HSE06 run on Al6MoO12 (R-3) finished: average volume per atom = 9 Å3/atom
DD-RSH-CAM run on C5As4 (R3c) finished: theoretical minimum direct energy gap = 3.121 eV
HSE06 run on monoclinic Cs3K3H4F2 (C2, No. 5) (remark: doubtful) finished: electron effective mass = 0.79 m_0
GW (G0W0 from r2SCAN) run on monoclinic CrVO4 (chromium orthovanadate) (C2/m, No. 12) finished: theoretical VBM–CBM gap = 1.7 eV; vs experimental value: CrVO4 (phase II): band gap = 2.6 eV
PBE0-1/3 run on monoclinic NaScAs2O7 (C2, No. 5), ε_biax = +2% in the (001) plane finished: theoretical VBM–CBM gap = 7.3 eV
PBEsol run on Sr3FeBi2O9 (P-3m1) finished: DOS near EF (about ±0.4 eV) = 0.279 states/eV per atom, spin polarization near the Fermi level = -57.61 %, maximum site-projected spin moment = 2.672 μB
PBEsol+SOC run on L10 MnRh (P4/mmm), on the lattice of VRh finished: net spin moment = 1.4 Bohr magnetons per atom
vdW-DF3-opt2 run on Hf3WN6 (Cmc21) finished: theoretical VBM–CBM gap = 1.7 eV
HSE06 run on triclinic Cu4Hg2SiGeS4Se4 (P1, No. 1) finished: average volume per atom = 21 Å3/atom
HSE06 run on rhombohedral Rb3K2LiAs2 (R-3m, No. 166) finished: average volume per atom = 35 Å3/atom
PBEsol run on monoclinic CuInW2Se8 (C2/c, No. 15) finished: avg. 1NN shell distance (Se site) = 2.550 Å
WC run on Sc2IrCoGa4 (Amm2) (remark: doubtful: it includes the strain energy of another functional's geometry) finished: formation enthalpy = -0.6 eV atom⁻¹
PET-OMAD-S+D3(BJ) (machine-learned potential) run on MgHgZn2Te4 (Ama2) finished: transverse acoustic velocity vT in polycrystalline form = 1.607 km/s, Debye temperature from elastic wave velocities = 173.7 K
r2SCAN run on cubic V6GePb (Pm-3, No. 200), pressurized to 6 GPa finished: theoretical VBM–CBM gap = 0.0 eV
BLYP run on NaLiAgF6 (P-31c) (remark: doubtful: it includes the strain energy of another functional's geometry) finished: formation enthalpy = -2.0 eV atom⁻¹
PET-OMAD-S+D3(BJ) (machine-learned potential) run on orthorhombic InGaS3 (Cmc21, No. 36), uniaxial strain ε = -1% along [001] finished: average volume per atom = 21 Å3/atom